{"compound": "GeNi₄O₆", "space_group": "C2/m", "method": "r2SCAN+U", "atomic volume [Å^3/atom]": 10}
{"compound": "PaPo₂", "space_group": "P3̄m1", "method": "r2SCAN+D4", "calculated VBM–CBM gap [eV]": 0.6}
{"compound": "Mg₄O₉V₂", "space_group": "P3̄c1", "method": "the study of doping limits (r2SCAN, against HSE06's band edges)", "EC − EF at the n-type doping limit [eV]": 0.04, "EF − EV at the p-type doping limit [eV]": 1.72}
{"compound": "Br₆K₃Sc", "space_group": "C2/c", "method": "r2SCAN+rVV10", "theoretical density [g/cm³]": 3.15, "formation energy ΔEcp relative to the most competing phases [meV atom⁻¹]": 23, "E_coh per atom [eV/atom]": 3.56}
{"compound": "α-PbO2-type stannic oxide", "space_group": "Pbcn", "method": "r2SCAN+rVV10", "theoretical density [g/cm³]": 7.08, "formation energy ΔEcp relative to the most competing phases [meV atom⁻¹]": 14, "E_coh per atom [eV/atom]": 4.99, "experimental value": "SnO2 (rutile, P42/mnm): cohesive energy = 330 kcal/mol; SnO2 (tetragonal, P42/mnm): density = 6.95 g/cm³ (293 K)"}
{"compound": "PbTe₃₂Zn₃₁", "space_group": "P4̄m2", "method": "r2SCAN+rVV10", "enthalpy of formation [eV/atom]": -0.5}
{"compound": "Ge₂MoNb₂", "space_group": "P4/mbm", "system": "(201) slab", "method": "DFT-r2SCAN", "E_vac − EF [eV]": 4.5}
{"compound": "Ca₂N₉Sc₈", "space_group": "R3̄m", "system": "(0001) slab", "method": "DFT-r2SCAN", "γ_surf [J/m^2]": 0.7}
{"compound": "Ga32BiAs8P23", "space_group": "P-42m", "method": "r2SCANh", "calculated band gap with SOC [eV]": 1.78, "theoretical density [g/cm³]": 4.63, "formation energy ΔEcp relative to the most competing phases [meV atom⁻¹]": 18}
{"compound": "GeAs2O7", "space_group": "P-1", "method": "r2SCAN+rVV10", "G-modulus [GPa]": 36, "elastic modulus (E) [GPa]": 93}
{"compound": "Heusler MgPd₂Sb", "method": "r2SCAN+rVV10", "theoretical density [g/cm³]": 8.83, "formation energy ΔEcp relative to the most competing phases [meV atom⁻¹]": 22, "E_coh per atom [eV/atom]": 3.97, "density of states at the Fermi level [per eV per atom]": 0.29}
{"compound": "AsNi₄Si₃", "space_group": "Pm", "method": "DFT-r2SCAN", "atomic volume [Å^3/atom]": 12}
{"compound": "As₂BaOTi₂", "space_group": "P4/mmm", "method": "DFT-r2SCAN", "atomic volume [Å^3/atom]": 20}
{"compound": "FeLiO₆Sm₂", "space_group": "P2₁/c", "method": "r2SCAN+U", "remark": "4f moments left out", "largest local moment [Bohr magnetons]": 2.67, "spontaneous magnetization [T]": 0.00, "lowest energy among non-FM spin configurations, referenced to FM [meV per magnetic atom]": -4}
{"compound": "CaY3CuAu3Si4", "space_group": "P63/mmc", "method": "DFT-PBEsol", "theoretical density [g/cm³]": 7.52, "formation energy ΔEcp relative to the most competing phases [meV atom⁻¹]": 28, "density of states at the Fermi level [per eV per atom]": 0.28}
{"compound": "Ba2NiNbO6", "space_group": "R-3m", "method": "r2SCAN+U", "theoretical density [g/cm³]": 6.35, "formation energy ΔEcp relative to the most competing phases [meV atom⁻¹]": 44, "density of states at the Fermi level [per eV per atom]": 0.17}
{"compound": "InOs₃Sc₄", "space_group": "Cmmm", "system": "(100) slab", "method": "DFT-r2SCAN", "E_vac − EF [eV]": 3.1}
{"compound": "HfO₈Sn₃", "space_group": "Pmmm", "method": "DFT-r2SCAN", "net magnetization [μ_B/atom]": 0.0}
{"compound": "MnAl2O5", "space_group": "Cc", "method": "DFT-r2SCAN", "atomic volume [Å^3/atom]": 9}
{"compound": "tetragonal GeMn₃", "method": "DFT-r2SCAN", "calculated VBM–CBM gap [eV]": 0.0, "experimental value": "GeMn3 (phase not stated): band gap = 0 eV (a metal, no gap)"}
{"compound": "ordered Mg₀.₅Zn₀.₅F₂", "space_group": "Cmcm", "method": "DFT-r2SCAN", "enthalpy of formation [eV/atom]": -3.1}
{"compound": "LiBC (lithium borocarbide)", "space_group": "P6₃/mmc", "method": "DFT-r2SCAN", "calculated VBM–CBM gap [eV]": 1.1}
{"compound": "As₄FeW", "space_group": "P2₁/c", "method": "DFT (LDA)", "atomic volume [Å^3/atom]": 16}
{"compound": "B₂GaMn₅", "space_group": "I4/mcm", "method": "DFT-r2SCAN", "net magnetization [μ_B/atom]": 1.3}
{"compound": "Cs2TiI6", "space_group": "Fm-3m", "system": "(331) surface", "method": "DFT-r2SCAN", "remark": "perhaps lowered by a distortion", "γ_surf [J/m^2]": 0.1}
{"compound": "FeO(OH)", "space_group": "P-1", "system": "element: O", "method": "r2SCAN+U", "E_f(V_O) at the surface [eV]": 3.87}
{"compound": "SrWO₄ (strontium tungstate)", "space_group": "P2₁/c", "method": "DFT-HSE06", "calculated min. direct gap [eV]": 6.39}
{"compound": "As₄KMn", "space_group": "C2", "method": "DFT-r2SCAN", "atomic volume [Å^3/atom]": 29}
{"compound": "Ca₆O₈Ti", "space_group": "Fm3̄m", "method": "DFT-r2SCAN", "G-modulus [GPa]": 78, "elastic modulus (E) [GPa]": 190}
{"compound": "B₂Co₂Eu", "space_group": "I4/mmm", "system": "(001) slab", "method": "DFT-r2SCAN", "remark": "on (001), nearest to B and Eu", "r2SCAN dissociative adsorption energy of CH₄ (adjacent fragments) [eV]": -0.77}
{"compound": "GdO₆SnTa", "space_group": "Pna2₁", "method": "DFT-r2SCAN", "calculated min. direct gap [eV]": 4.21}
{"compound": "Li2HoYTe4", "space_group": "P2/m", "system": "(001) surface", "method": "r2SCAN+rVV10", "γ_surf [J/m^2]": 0.5}